Computed values

optB88-vdW//r²SCAN+rVV10 predicts that the reaction [CH3O]* + Ru(PhEt)(Et-chd) → [CH3O]Ru(PhEt)* + Et-chd (Ru(PhEt)(Et-chd) = (1-ethyl-1,4-cyclohexadiene)(ethylbenzene)ruthenium) at a full inhibitor layer of trimethoxy(propyl)silane (bound by Si(nPr)(OMe)3 → SiC5H13O2* + CH3O*; 1.7 per nm²) on bare TiN(100) slab (1.78 nm² cell) (remark: not checked against measurements; a spectator ligand has slipped on or left its metal; from a constrained structure, not a true saddle) has a transition-state energy (relative to the separated reactants) of 1.54 eV.
r2SCAN gives Al on N's site in a stack of amorphous HfO2 and amorphous SiO2 between TiN(001) electrodes with 1.7 more O per nm² (2.3 Å from the electrode's outer plane at interface 1 (with the amorphous HfO2), at a site bonded to 5 Ti, 8.6×10¹³ per cm²) (remark: one site in one model; the defect moves or rebonds away from this site; includes another atom's leaving its site; includes a wider rearrangement of the stack; only its sign was checked against measurements) a shift of the electron barrier (positive if the effective work function rises) of -0.25 eV.
r2SCAN predicts that an O atom (bonded to 1 In, 1 Ga and 1 Zn; 2.93 Å from the defect) at interstitial H (charge -1; as H on metal; nearest metals In at 1.9 Å, In at 2.0 Å, Zn at 3.3 Å, Zn at 3.3 Å and Ga at 3.3 Å) in amorphous-phase InGaZnO4 (remark: not checked against measurements; a learned potential made the glass; usually not the lowest form at this charge; without the cell's charged background, about 0.2 eV higher per unit of positive charge; with the core hole its sign may differ) has an initial-state O 1s binding-energy shift (relative to its element's mean in the defect-free film) of -0.11 eV and an initial-state O 1s binding-energy shift (relative to the same atom without the defect) of -0.15 eV.
r²SCAN+rVV10 gives the reaction B-O + HF → B-F + H-O of one molecule with one B-O bond in BPSG oxide with atomic ratios B/Si = 3/14 and P/Si = 2/14 (simulation cell Si28B6P4O75) (at one 1.35 Å bond picked for a low transition state, with the attacked B bonded to 3 O, and the leaving O to 1 B and 1 Si at an angle of 155° to the bond, in the product) (remark: the glass is a bond-switching model; other bonds change too; the molecule splits at another bond first) a distance from the attacked B to the leaving O of 3.37 Å, a distance from the attacked B to the molecule's F of 1.33 Å, a distance from the molecule's F to the transferred H of 3.30 Å and a distance from the leaving O to the transferred H of 1.00 Å.